Simulation summary

## PtCl2(CO)2 adsorbed on Si-terminated PtSi(011) (axes b < a < c) precovered with 5.7 Cl per nm², 1.58 nm² cell
RPBE//rev-vdW-DF2 results
remark: a rough estimate, and no saddle; the path's top lies elsewhere
energy to press the molecule through the layer, relative to the gas: 2.60 eV

## Ru(acac)2(CO)2 adsorbed on Ru(0001) precovered with 1.9 acac per nm², 1.59 nm² cell, acac: acetylacetonate
optB88-vdW//rev-vdW-DF2 results
remark: a rough estimate, and no saddle
energy to press the molecule through the layer, relative to the gas: 0.09 eV

## AlH3(N(CH3)3) adsorbed on Al/Ni-terminated NiAl(110) precovered with 3.0 Me-amd per nm², 1.64 nm² cell, Me-amd: N,N'-dimethylacetamidinate
r2SCAN+rVV10//rev-vdW-DF2 results
remark: a rough estimate, and no saddle
energy to press the molecule through the layer, relative to the gas: 0.53 eV

## SiH3Cl on Si-terminated Mo3Si(110) with 7.4 Br atoms per nm² preadsorbed, A = 1.35 nm²
RPBE//rev-vdW-DF2 results
remark: a rough estimate, and no saddle
energy to press the molecule through the layer, relative to the gas: 1.88 eV